rev-vdW-DF2 gives a 2D form of W₂S₃Te (C2/m, #12) (thickness of 2 layers) an ionization potential of 4.52 eV.
r²SCAN+SOC gives the (010) face of Ta-W-Mo compound TaWMo₂ (Imm2, #44) (6.7 Å thick layer) a DOS near E_F (about ±0.2 eV) of 0.928 states/eV per atom.
HSEsol+SOC predicts that Ni₄Al₂Si₅Ge (P1, #1) (remark: doubtful: it includes the strain energy of another functional's geometry) has a mixing enthalpy with respect to C2221 Ni₂AlGe₃ and C2221 Ni₂AlSi₃ of 4.012 meV/atom.
HISS gives Heusler FeCo₂Ga a DOS near E_F (about ±0.4 eV) of 0.391 states/eV per atom, a spin polarisation in the vicinity of the Fermi level of -45.55 % and a largest atomic spin magnetic moment of 3.350 μ_B.
HSE06 hybrid DFT predicts that europium palladium germanide (EuPdGe₃) (I4mm, #107) (remark: doubtful) has a DOS near E_F (about ±0.2 eV) of 0.304 states/eV per atom and a spin polarisation in the vicinity of the Fermi level of -1.98 %.
DD-r²SCANH predicts that NaLi3C2O6 (P-3m1) has a calculated band gap of 7.85 eV.
HSE06 hybrid DFT gives a neutral Zr-on-Ru antisite (14-fold site) in ZrV4Ru5 (P4/mmm) (40-atom cell, from the pure elements) (remark: doubtful: it includes the strain energy of another functional's geometry) a defect formation enthalpy ΔH_f of 0.93 eV.
HSE06 hybrid DFT predicts that Au₃In₃S₃TeSe₂ (Cm, #8) (remark: doubtful: this method may have relaxed the cell to another structure than the given one) has a formation energy from the elements of -0.29 eV/atom.